An O atom (of a hydroxyl; neighbours Ga at 1.86 Å (which has 4 O), Ga at 1.87 Å (4 O); H at 1.046 Å; 1.05 Å from the defect) at interstitial H (charge -1; as a hydroxyl; nearest metals Ga at 2.4 Å, Ga at 2.4 Å, In at 2.6 Å, In at 2.6 Å and Ga at 3.0 Å) in amorphous phase of In-Ga-Zn-O with 1:3:2 cation stoichiometry was studied in r²SCAN (remark: such values missed their lab check; a learned potential made the glass; it may ionize in a larger cell; metals trap two of the electrons, and in HSE06 such forms are almost never as stable as charge +1), where its C_Q(¹⁷O) equals 5.43 MHz and its asymmetry ηQ of the quadrupole coupling tensor equals 0.08. An O atom (bonded to 4 In at 2.20 to 2.39 Å) in amorphous phase of In-Ga-Zn-O with 3:1:2 cation stoichiometry (defect-free quenched configuration #7) was studied in r2SCAN with semicore states (remark: such values missed their lab check; a learned potential made the glass), where its C_Q(¹⁷O) equals 3.45 MHz. Within LAK on r2SCAN geometries, an O atom (bonded to 2 Ga and 2 Zn; 3.15 Å from the defect) at an O vacancy (charge 0; the missing O was bonded to 2 In, 1 Ga and 1 Zn; nearest metals Ga at 1.5 Å, Zn at 1.8 Å, In at 2.0 Å, In at 2.5 Å and Zn at 3.3 Å) in a-InGaZnO₄ obtained at a quenching rate of 3 K ps⁻¹ (remark: such values missed their lab check; a learned potential made the glass) is found to have a C_Q(¹⁷O) of 2.98 MHz. An O atom (bonded to 2 In, 1 Ga and 1 Zn; 3.23 Å from the defect) at interstitial H (charge -1; as a hydroxyl; nearest metals Ga at 2.3 Å, In at 2.6 Å, In at 2.7 Å, Ga at 2.7 Å and In at 2.9 Å) in amorphous phase of In-Ga-Zn-O with 2:2:1 cation stoichiometry was studied in HSE06 on r2SCAN geometries (remark: such values missed their lab check; a learned potential made the glass; the structure isn't a minimum in HSE06; metals trap two of the electrons, and in HSE06 such forms are almost never as stable as charge +1), where its C_Q(¹⁷O) equals 2.48 MHz. An O atom (bonded to 4 Zn at 1.93 to 2.13 Å) in amorphous phase of In-Ga-Zn-O with 1:3:6 cation stoichiometry (defect-free quenched configuration #2) was studied in LAK on r2SCAN geometries (remark: such values missed their lab check; a learned potential made the glass), where its C_Q(¹⁷O) equals 2.47 MHz. Within r2SCAN with semicore states, an O atom (bonded to 2 In and 2 Zn at 1.99 to 2.15 Å) (the higher in coupling of 2 such) in amorphous In-Ga-Zn oxide (In:Ga:Zn = 5:1:6) (defect-free, quenched sample 2) (remark: such values missed their lab check; a learned potential made the glass) is found to have a C_Q(¹⁷O) of -2.33 MHz. Within r²SCAN, an O atom (bonded to 4 Zn at 1.91 to 2.03 Å) in amorphous phase of In-Ga-Zn-O with 1:1:4 cation stoichiometry (defect-free quenched configuration #3) (remark: such values missed their lab check; a learned potential made the glass) is found to have a C_Q(¹⁷O) of 1.98 MHz and an asymmetry ηQ of the quadrupole coupling tensor of 0.20. Within r²SCAN, an O atom (bonded to 3 In; 3.84 Å from the defect) at interstitial H (charge -1; as H on metal; nearest metals In at 2.0 Å, In at 2.0 Å, In at 2.6 Å, In at 2.8 Å and In at 3.4 Å) in amorphous In2O3 (remark: such values missed their lab check; a learned potential made the glass; usually not the lowest form at this charge) is found to have a C_Q(¹⁷O) of 4.88 MHz and an asymmetry ηQ of the quadrupole coupling tensor of 0.70. An O atom (bonded to 4 Zn at 2.00 to 2.07 Å) in amorphous Ga-Zn oxide (Ga:Zn = 1:5) (defect-free, quenched sample 1) was studied in r²SCAN (remark: such values missed their lab check; a learned potential made the glass), where its C_Q(¹⁷O) equals -3.89 MHz and its asymmetry ηQ of the quadrupole coupling tensor equals 0.41. Within HSE06 on r2SCAN geometries, an O atom (bonded to 1 In, 1 Ga and 1 Zn; 3.80 Å from the defect) at interstitial H (charge -1; as H on metal; nearest metals In at 2.0 Å, In at 2.0 Å, In at 2.3 Å, Zn at 3.0 Å and Zn at 3.0 Å) in amorphous In-Ga-Zn oxide (In:Ga:Zn = 4:2:3) (remark: such values missed their lab check; a learned potential made the glass; usually not the lowest form at this charge; includes a lasting rearrangement of the glass) is found to have a C_Q(¹⁷O) of 4.83 MHz. An O atom (neighbours Zn at 1.98 Å (which has 4 O), In at 2.09 Å (6 O), In at 2.14 Å (4 O), In at 2.58 Å (5 O); 3.72 Å from the defect) at an O vacancy holding two H (charge 0; as two H on metals; the missing O was bonded to 4 In and 1 Zn; nearest metals Zn at 1.7 Å, In at 2.4 Å, In at 2.6 Å, In at 2.7 Å and In at 2.7 Å) in amorphous In-Zn oxide (In:Zn = 5:1) was studied in HSE06 on r2SCAN geometries (remark: such values missed their lab check; a learned potential made the glass; the sign means little, as η is near 1), where its C_Q(¹⁷O) equals 3.80 MHz and its asymmetry ηQ of the quadrupole coupling tensor equals 0.93. An O atom (bonded to 2 In and 2 Zn; 3.14 Å from the defect) at an O vacancy (charge 0; the missing O was bonded to 1 Ga and 2 Zn; nearest metals Ga at 1.6 Å, Zn at 1.7 Å, Zn at 1.7 Å, Zn at 3.0 Å and Zn at 3.2 Å) in amorphous phase of In-Ga-Zn-O with 5:1:3 cation stoichiometry was studied in r²SCAN (remark: such values missed their lab check; a learned potential made the glass), where its C_Q(¹⁷O) equals -2.59 MHz and its asymmetry ηQ of the quadrupole coupling tensor equals 0.75.